Simulation summary

* ScHAt2 in P63/mmc, on the lattice of YHAt2: HSE06+D3 calculated E_g 2.55 eV
* Br3 Cd1 Cl2 I1 Ir1 Rb1 in P1, triclinic: DFT (PBEsol) calculated E_g 1.77 eV